| Compound | Case | Method | Remark | ¹³C hyperfine A-tensor eigenvalue closest to zero [MHz] | Intermediate-magnitude principal value of the ¹³C hyperfine tensor [MHz] | ¹³C hyperfine principal value A_zz (largest in magnitude) [MHz] | Core-polarization contribution to the ¹³C isotropic hyperfine coupling constant [MHz] |
|---|---|---|---|---|---|---|---|
| 4H-silicon carbide | pair made of oxygen in an interstitial position and hydrogen in an interstitial position, 4H polytype, charge 0, spin 1/2, about C1 symmetry, nucleus: C with 4 Si at 1.89 Å, 3.62 Å from the atom with the most spin | HSE06 hybrid DFT | this charge is never the stable one | 30.4 | 30.6 | 31.0 | 0.93 |